* PtPdSi (space group I-4m2): DFT-PBEsol lattice constant a 4.017 Å, unit cell dimension c 5.639 Å
* Zr2HfSiO8 (space group Cmmm), niobium-on-hafnium substitution, substituted fraction x = 1/4: DFT-PBE lattice constant a 6.672 Å, cell length b 6.677 Å, unit cell dimension c 6.262 Å, avg. dopant–NN distance (6 neighbors) 2.082 Å, volumetric strain based on volume per atom -0.354 %